{"compound": "B2 Ca1 S4", "space_group": "Cc", "method": "r²SCAN", "average volume per atom [Å³ per atom]": 19.1}
{"compound": "Hf3 Ni1 Si3", "space_group": "C2/m", "method": "r²SCAN", "resistivity–mean free path product along the worst axis [×10⁻¹⁶ Ω m²]": 28.2}
{"compound": "natrochalcite-type NaCo2Mo2O10H3", "method": "r2SCAN+U", "elastic tensor component C44 [GPa]": 25.3, "elastic tensor component C55 [GPa]": 42.4, "elastic tensor component C66 [GPa]": 35.3, "elastic tensor component C15 [GPa]": 11.7, "elastic tensor component C25 [GPa]": 2.3, "elastic tensor component C35 [GPa]": 1.9}
{"compound": "F5 Pb1 Ti1", "space_group": "C2/c", "method": "r2SCAN+U", "n(F 2p) per atom summed over filled states": 5.6, "occupied F 2p band center relative to the valence band maximum [eV]": -5.52}